Computed values

transition-state theory on rev-vdW-DF2//r²SCAN+rVV10 gives the reaction SiMe(NMe2)3 → SiMe(NMe2)2* + NMe2* (SiMe(NMe2)3 = tris(dimethylamino)(methyl)silane) on bare W(110) (1.13 nm² cell, gas at 10 Pa) (remark: this method missed its lab check on sticking probabilities) a base-10 logarithm of the per-site net rate in s⁻¹ at 150 °C, assuming no competing reactions of 4.3, a base-10 logarithm of the per-site net rate in s⁻¹ at 250 °C, assuming no competing reactions of 4.2, a base-10 logarithm of the per-site net rate in s⁻¹ at 350 °C, assuming no competing reactions of 4.2 and a base-10 logarithm of the per-site net rate in s⁻¹ at 450 °C, assuming no competing reactions of 4.1.